1. MgZnO2 (11-20) surface (space group R-3m), slab thickness = 7.6 Å: PBE VBM depth below vacuum 4.72 eV
2. Ag2AlInTe4 (space group C2): r2SCAN ρ_calc 5.570 g/cm3, mean nearest-neighbour (NN) spacing 2.699 angstrom, average distance between In and its 4 nearest neighbours 2.816 angstrom, average distance between Al and its 4 nearest neighbours 2.636 angstrom
3. Cs2AgInCl6 double perovskite (space group Fm-3m): PBEsol theoretical width of the largest electronic gap close to EF 0.788 eV, theoretical energy gap between occupied and unoccupied states 0.788 eV
4. TaAs (space group I41md), (100) surface, 3.5 Å film: PBEsol (remark: doubtful: it includes the strain energy of another functional's geometry) specific surface energy 1.92 J/m2
5. BN (space group F-43m), (110) surface, 6.4 Å film: PBE specific surface energy 2.81 J/m2
6. SnGe6Si (space group P3m1), neutral Si vacancy, 32 atoms per supercell, pure elements as reference: LDA E_form 1.00 eV
7. Na3VO4 (space group I-42m), substitutional Sn on the vanadium site, 1-in-4 replacement: PBE net spin magnetisation per cell 1 μ_B, maximum local spin moment 0.164 μ_B
8. NbSSe, neutral Se-on-Nb antisite in a sheet, 36 atoms per supercell, pure elements as reference: PET-MAD-S 1.6 (machine-learned potential) E_form 4.30 eV
9. HfSnTe4 (space group P2/m): r²SCAN+D3(BJ) density of states within about 0.4 eV of the Fermi energy 0.376 states/eV per atom
10. Al, film with its surfaces parallel to the (111) planes, with a thickness of about 12 Å: PBE+D3 (remark: doubtful: the k-mesh, or the interpolation on it, may be too coarse) density of states within about 0.2 eV of the Fermi energy 0.474 states/eV per atom
11. HfGeSi2O8 (space group P21): PBEsol average distance between Hf and its 4 nearest neighbours 1.935 angstrom, average distance between Ge and its 4 nearest neighbours 1.746 angstrom
12. Li5Bi (space group R32): SevenNet-l3i5 (machine-learned potential) average volume per atom 20.3 Å^3/atom
13. wurtzite ZnSe (space group P63mc), (10-10) surface, 10.3 Å film: PET-OMAD-S (machine-learned potential) specific surface energy 0.35 J/m2 [measured: ZnSe (F-43m): surface energy = 0.6 J/m² ((110) face, fracture energy, fracture experiments)]
14. Fe2PtNi9 (space group P-3m1): PET-OMat-S (machine-learned potential) ΔEf -0.07 eV/atom
15. TaGeSi (space group P3212), substitutional Sn on the Ta site, 1-in-9 replacement: PBE energy of substitution 4.30 eV
16. LiAgCl2 (space group P4/mmm), (110) surface, 10.7 Å film: HSE06@PBE EA 3.23 eV
17. ScRuP (space group P-62m), S substituting for P (next to 6 Ru and 3 Sc), 16.7% S: PBEsol density of states within about 0.4 eV of the Fermi energy 0.432 states/eV per atom
18. altaite (PbTe), neutral Pb vacancy, periodic cell with 32 atoms: PBEsol average outward displacement of the defect's nearest neighbors 0.007 angstrom, maximum change in position of a host atom 0.039 angstrom
19. GeSiO4 (space group P-421m), substitutional Al on the Ge site, 1-in-4 replacement: LDA theoretical width of the largest electronic gap close to EF 3.191 eV, theoretical energy gap between occupied and unoccupied states 0.000 eV
20. CdZnSeTe (space group P3m1), neutral Cd-on-Te antisite, 36 atoms per supercell, pure elements as reference: PET-OMat-S (machine-learned potential) E_form 2.98 eV
21. In (space group Im-3m), (110) surface, 13.5 Å film: PBE mean nearest-neighbour (NN) spacing 3.279 angstrom, film thickness t from the outermost nuclear positions 10.71 angstrom, min. internuclear distance 3.274 angstrom
22. litharge (PbO), 2D form, layer number N = 1: r2SCAN EA 1.70 eV
23. SrLaCuO4 (space group I4mm), neutral La vacancy, periodic cell with 35 atoms: PBE density of states within about 0.4 eV of the Fermi energy 0.315 states/eV per atom
24. Li4BaN2 (1 1 0) surface (space group I41/amd), slab thickness = 4.1 Å: PET-OMat-S (machine-learned potential) specific surface energy 1.00 J/m2
25. Ni2GeSi (0 1 0) surface (space group Pmc21), slab thickness = 11.3 Å: PBEsol work function 4.44 eV
26. InGaAlAs3 (space group P3m1): PBEsol average volume per atom 24.6 Å^3/atom
27. LiIO3 (space group P3), neutral interstitial F, 30 atoms per supercell, pure elements as reference: SevenNet-l3i5+D3(BJ) (machine-learned potential) E_form -0.23 eV
28. SiGe3C4 (space group P-43m), substitutional Bi on the Si site, 1-in-4 replacement: LDA (remark: doubtful: the moment doesn't fit the electron count, so bands are partly filled on this k-mesh) net spin magnetisation per cell 0.777 μ_B, maximum local spin moment 0.143 μ_B
29. Cd2ZnS2Se (11-20) surface (space group P3m1), slab thickness = 8.3 Å: HSE06@PBE EA 4.04 eV
30. scheelite SrWO4 (space group I41/a), Ta substituting for W, 1 in 4: r2SCAN a 5.459 angstrom, unit-cell parameter c 11.88 angstrom, doped-site bond distance d_avg, averaged over the 4 nearest neighbours 1.869 angstrom, lattice volume change on a per-atom basis -0.040 %
31. MnFeGe2 (space group P21): PBE (remark: doubtful: it includes the strain energy of another functional's geometry) ΔEf -0.10 eV/atom
32. marcasite-type RuAs2 (space group Pnnm): PET-OMat-S (machine-learned potential) ΔEf -0.36 eV/atom